At the DFT-PBEsol level, hexagonal Y2O3 (space group P-3m1) (+1% biaxial strain in the (10-10) plane) shows a strain energy per atom of 1.017 meV/atom and a direction-averaged in-plane stress σip (positive for tension) of 1.322 GPa.
According to GFN1-xTB (tight binding), CSi9 (space group I-4) (+1.5% shear strain between [100] and [001]) has a strain energy per atom of 0.946 meV/atom and a shear stress component of 1.048 GPa.
According to DFT-PBEsol, W6AlSiC4 (space group P-6m2) (-2% uniaxial strain along [1-100]) has a density of electronic states g(E) within roughly 0.4 eV on either side of the Fermi level of 0.624 states/eV per atom, a strain energy per atom of 4.669 meV/atom and a uniaxial normal stress (compression negative) of -5.850 GPa.
At the DFT-PBE level, GeSi4 (space group Cm) (+0.5% biaxial strain in the (100) plane) shows a strain energy per atom of 0.601 meV/atom and a direction-averaged in-plane stress σip (positive for tension) of 0.924 GPa.
According to rev-vdW-DF2, AgGaTe2 (silver gallium telluride) (space group R3m) has a crystallographic density Dx of 7.086 g/cc, a mean nearest-neighbour (NN) spacing of 2.820 Å, a lattice parameter a of 4.258 Å, a unit-cell parameter c of 19.38 Å and an Ag-site bond length averaged over the 6 nearest neighbours of 2.805 Å. Experimentally, AgGaTe2 (chalcopyrite, I-42d) has a density of 6.05 g/cm³ (X-ray).
At the MACE-MPA-0 (machine-learned potential) level, Mn3AlC (manganese aluminum carbide) (space group Pm-3m) (-1.6% uniaxial strain along [110]) shows a strain energy per atom of 2.227 meV/atom and a uniaxial normal stress (compression negative) of -3.943 GPa.
At the PET-OMat-S (machine-learned potential) level, pyrochlore Gd2Sn2O7 (-1.5% biaxial strain in the (001) plane) shows a cell volume per atom of 13.2 Å³ per atom.
According to DFT-PBE, CuZnO2 (copper zinc oxide) (space group P3m1) has a density of electronic states g(E) within roughly 0.2 eV on either side of the Fermi level of 0.645 states/eV per atom, a spin polarization ratio near the Fermi energy of -35.05 % and a maximum local spin moment of 0.434 μ_B.